| Compound | Case | Theory | Remark | ¹⁷O quadrupole coupling constant (C_Q) [MHz] |
|---|---|---|---|---|
| a-InGaZnO$_4$ cooled at a rate of 270 × 10¹² K/s | O atom (bonded to 1 In, 1 Ga and 1 Zn; 4.00 Å from the defect) at an O vacancy (charge +2; the missing O was bonded to 1 In and 2 Zn; nearest metals Zn at 1.9 Å, Zn at 2.3 Å, In at 2.4 Å, Zn at 3.3 Å and In at 3.3 Å) | LAK on r2SCAN geometries | such values missed their lab check; a learned potential made the glass | 5.95 |